Computed values

| Compound | Space group | Case | experiment | Method | Remark | Result |
|---|---|---|---|---|---|---|
| KMgAlP$_{2}$ | P3m1 | temperature: 300 | - | Boltzmann equation in the hybrid HSE06 | - | mean lattice thermal conductivity at 300 K by the Boltzmann equation in HSE06 5.79 W/(m K); lattice thermal conductivity in its worst direction at 300 K by the Boltzmann equation in HSE06 2.28 W/(m K); ratio of the best direction's lattice thermal conductivity to the worst's at 300 K by the Boltzmann equation in HSE06 3.30; mean width of the phonons, as a share of their frequency, at 300 K by the Boltzmann equation in HSE06 1.24 %; share of the lattice thermal conductivity that is tunnelling between modes at 300 K by the Boltzmann equation in HSE06 1.63 % |
| AlCP$_{2}$N$_{3}$ | P2$_{1}$/m | - | - | DFT (r2SCAN) | - | density 3.22 g/cm³; cohesive energy 5.23 eV/atom |
| hexagonal close-packed Zr(11$\bar{2}$1) slab | - | - | Zr (α (hcp), P63/mmc): mean surface energy 1.9 J/m² | r2SCAN+D4 | - | surface energy 1.91 J/m2 |
| Li3La3Bi4 | I-43d | - | - | DFT (r2SCAN) | - | shear modulus 30 GPa; Young's modulus 74 GPa |
| Na$_{2}$NiTiO$_{4}$(10$\bar{1}$) slab | P2/c | - | - | r2SCAN+U | - | surface energy 0.76 J/m2 |
| Bi$_{3}$NbO$_{7}$ | P$\bar{1}$ | - | - | hybrid DFT (HSE06) | - | theoretical band gap 3.58 eV |
| Mo$_{2}$P(10$\bar{1}$) slab | P2$_{1}$/m | - | - | DFT (r2SCAN) | - | work function 4.43 eV |
| CuAu-I ordered InGaAs2 | P-4m2 | - | - | DFT (r2SCAN) | - | density 5.44 g/cm³; energy above competing phases 24 meV/atom; cohesive energy 3.14 eV/atom |
| monoclinic Al2 Ca3 Cu2 Nd1 O10 | P2_1 | - | - | DFT (r2SCAN) | - | volume 12.1 Å³/atom |
| Cu$_{2}$HgSiTe$_{2}$S$_{2}$ | C2 | - | - | HSE06 with spin-orbit coupling | - | linear coefficient of the conduction edge's spin splitting in HSE06 0.20 eV Å; overall share of the conduction edge's spins on one axis in HSE06 82 %; excess of the least direct gap over the band gap with spin-orbit coupling in HSE06 0.00 eV; overall share of the valence edge's spins on one axis in HSE06 96 %; valley splitting of the valence edge in HSE06 0.000 meV; share of Rashba's pattern in the conduction edge's spins in HSE06 73 % |
| CuZn$_{4}$O$_{5}$ | I$\bar{4}$ | - | - | r2SCAN+U+rVV10 | the magnetic order is undecided | largest atomic moment 0.69 μB; magnetisation 0.10 T; lead of parallel spins over the best other order 0.0 meV per magnetic atom |
| takedaite (Ca$_{3}$(BO$_{3}$)$_{2}$) | - | - | - | DFT (r2SCAN) | - | magnetic moment 0.00 μB/atom |
| NaAgGaAlO$_{4}$ | Pc | - | - | hybrid DFT (HSE06) | - | theoretical least direct gap 3.26 eV |
| LiZn2Ge | F-43m | - | - | DFT (r2SCAN) | - | magnetic moment 0.00 μB/atom |
| Cs$_{2}$HgSiSe$_{4}$ | Fddd | - | - | DFT (r2SCAN) | - | theoretical least direct gap 2.40 eV |
| Pb4Sn2SbAsO13 | C2 | - | - | DFT (r2SCAN) | - | shear modulus 73 GPa; Young's modulus 187 GPa |
| Zn2Sn3Te5 | R3m | - | - | HSE06+D3 | - | theoretical band gap 0.55 eV |
| Nb$_{2}$Ge | Pnma | - | - | DFT (r2SCAN) | - | density 8.36 g/cm³; cohesive energy 6.09 eV/atom; states at Fermi level 0.367 per eV per atom |
| TiWO$_{5}$ | P2$_{1}$/c | - | - | hybrid DFT (HSE06) | - | theoretical least direct gap 3.97 eV |
| Cu$_{3}$HgZn$_{2}$GaSiTe$_{8}$ | P2 | - | - | hybrid DFT (HSE06) | - | theoretical least direct gap 1.23 eV; density 6.01 g/cm³; energy above competing phases 15 meV/atom |
| In$_{7}$SnO$_{12}$ | R$\bar{3}$ | - | - | DFT (r2SCAN) | - | shear modulus 59 GPa; Young's modulus 157 GPa |
| perovskite MnVO$_{3}$ | - | - | - | DFT (r2SCAN) | - | bulk modulus 213 GPa |
| Ag(C$_{3}$H$_{4}$N$_{2}$)$_{2}$(BF$_{4}$) | P$\bar{1}$ | (10$\bar{1}$) facet | - | r2SCAN+D4 | perhaps lowered by a distortion | surface energy 0.25 J/m2 |
| ZnBe$_{3}$Se$_{4}$ | P6$_{3}$mc | - | - | r2SCAN+rVV10 | - | density 4.62 g/cm³; energy above competing phases 22 meV/atom; cohesive energy 3.91 eV/atom |
| SnGeSe$_{2}$ | R3m | - | - | r2SCAN+rVV10 | - | formation energy -0.30 eV/atom |
| VTcN$_{4}$H$_{4}$ | Pmma | - | - | DFT (r2SCAN) | - | shear modulus 49 GPa; Young's modulus 117 GPa |
| Hf$_{7}$SiO$_{16}$ | P1 | - | - | hybrid DFT (HSE06) | - | theoretical band gap 6.11 eV |
| SrMg$_{2}$O$_{3}$ | Immm | - | - | r2SCAN0 | - | theoretical band gap 6.27 eV |
| Zr$_{7}$TiNi$_{4}$ | Imma | - | - | DFT (PBEsol) | - | magnetic moment 0.00 μB/atom |
| Ra$_{2}$SrMoO$_{6}$ | R$\bar{3}$ | - | - | r2SCAN+U | - | magnetic moment 0.00 μB/atom |
| GeSiB$_{7}$As$_{7}$ | Pmm2 | temperature: 300, mass of: Si, mass: 10.8 | - | Boltzmann equation in r2SCAN, with Si's mass set to 10.8 | - | share of the lattice thermal conductivity that is tunnelling between modes at 300 K by the Boltzmann equation in r2SCAN, with one element's mass changed 0.03 %; share of the heat-carrying phonons' scattering that is by four-phonon collisions at 300 K by the Boltzmann equation in r2SCAN, with one element's mass changed 17.7 %; free path beyond which half of the heat is carried at 300 K by the Boltzmann equation in r2SCAN, with one element's mass changed 476.1 nm; lattice thermal conductivity along a at 300 K by the Boltzmann equation in r2SCAN, with one element's mass changed 373.51 W/(m K); lattice thermal conductivity along b at 300 K by the Boltzmann equation in r2SCAN, with one element's mass changed 379.78 W/(m K); lattice thermal conductivity along c at 300 K by the Boltzmann equation in r2SCAN, with one element's mass changed 138.32 W/(m K) |
| gamma-Bi$_{2}$MoO$_{6}$ | - | - | - | Meep, on r2SCAN+U with the gap of HSE06 | - | wire-grid extinction ratio at 248 nm 27.1 dB; wire-grid transmittance at 248 nm 41 % |